According to DFT-PBEsol, WMoO6 [#129] (remark: doubtful: it includes the strain energy of another functional's geometry) has an E_form of -2.08 eV atom⁻¹.